Simulation summary

1. CHfSiO6 (P1), +3% biaxial strain in the (100) plane, other dimensions held: DFT-PBE electron band mass 1.97 mₑ